r2SCAN+rVV10 gives Cd1 Cs1 Te3 Y1 (space group Cmcm) an average volume per atom of 36.9 Å3/atom.